| Crystal | Case | Theory | Remark | Result |
|---|---|---|---|---|
| t-Hf0.5Zr0.5O2 (101) slab in vacuum (P42/nmc, 5 cation layers) | indexed using lattice parameters 3.6, 3.6 and 5.2 Å, Hf planes alternating with Zr planes, 2 exchange(s) of type O → 2 F per 45 Å² on each of the two surfaces | r2SCAN+rVV10 | not checked against measurements | Δd_1,2/d_bulk (cation layers counted from the higher-vacuum-level face) 3.0 %; Δd_2,3/d_bulk (cation layers counted from the higher-vacuum-level face) 1.2 %; Δd_3,4/d_bulk (cation layers counted from the higher-vacuum-level face) 1.2 %; Δd_4,5/d_bulk (cation layers counted from the higher-vacuum-level face) 2.5 % |
| isolated AlN(11-20) slab of 10 cation planes built from the P6_3mc wurtzite phase | bare slab subjected to a biaxial strain of +2% | r2SCAN+rVV10 | this method missed its lab check | Δd_1,2/d_bulk (cation layers counted from the surface, average of both surfaces) -16.8 %; Δd_2,3/d_bulk (cation layers counted from the surface, average of both surfaces) 4.4 %; Δd_3,4/d_bulk (cation layers counted from the surface, average of both surfaces) -1.1 %; Δd_4,5/d_bulk (cation layers counted from the surface, average of both surfaces) 0.4 %; Δd_5,6/d_bulk (cation layers counted from the surface, average of both surfaces) -0.2 % |
| free-standing ZrO2 slab (parent phase: polar orthorhombic Pca21, orientation: (101), cation layers: 8) | [001] polar axis, 1×2 in-plane cell, 3 OH⁻ per 74 Å² cell bound to the positive side, each balanced by one H⁺ bound to the negative side | r2SCAN+rVV10 | not checked against measurements | interlayer relaxation between cation layers 1 and 2 relative to the bulk (numbered from the positive polar surface) -4.7 %; interlayer relaxation between cation layers 2 and 3 relative to the bulk (numbered from the positive polar surface) -2.9 %; interlayer relaxation between cation layers 3 and 4 relative to the bulk (numbered from the positive polar surface) -1.3 %; interlayer relaxation between cation layers 4 and 5 relative to the bulk (numbered from the positive polar surface) 0.5 %; interlayer relaxation between cation layers 5 and 6 relative to the bulk (numbered from the positive polar surface) -2.3 %; interlayer relaxation between cation layers 6 and 7 relative to the bulk (numbered from the positive polar surface) 3.5 % |
| free-standing HfO2 slab (parent phase: polar orthorhombic Pca21, orientation: (010), cation layers: 4) | polarization axis c, lattice free to relax in plane, areas based on the as-cleaved geometry, adsorbate-free | r2SCAN+rVV10 | this method missed its lab check | Δd_1,2/d_bulk (cation layers counted from the surface, average of both surfaces) -4.0 %; Δd_2,3/d_bulk (cation layers counted from the surface, average of both surfaces) 0.3 % |
| free-standing slab model of the anatase (I41/amd) TiO2 (001) surface containing 6 cation layers | (2×2) cell, NH-for-O substitution at a coverage of 3 per 57 Å² on each side | r2SCAN+rVV10 | not checked against measurements | Δd_1,2/d_bulk (cation layers counted from the surface, average of both surfaces) -3.3 %; Δd_2,3/d_bulk (cation layers counted from the surface, average of both surfaces) -0.2 %; Δd_3,4/d_bulk (cation layers counted from the surface, average of both surfaces) 0.2 % |
| freestanding (110) film of cubic-phase CeO2 (fluorite, space group Fm-3m) with a thickness of 8 cation layers | HF adsorbed on both faces, 2 per 42 Å² on each | r2SCAN+rVV10 | not checked against measurements; sensitive to the arrangement of H | Δd_1,2/d_bulk (cation layers counted from the higher-vacuum-level face) -0.8 %; Δd_2,3/d_bulk (cation layers counted from the higher-vacuum-level face) 0.5 %; Δd_3,4/d_bulk (cation layers counted from the higher-vacuum-level face) -0.1 %; Δd_4,5/d_bulk (cation layers counted from the higher-vacuum-level face) 0.4 %; Δd_5,6/d_bulk (cation layers counted from the higher-vacuum-level face) -0.9 %; Δd_6,7/d_bulk (cation layers counted from the higher-vacuum-level face) 2.5 % |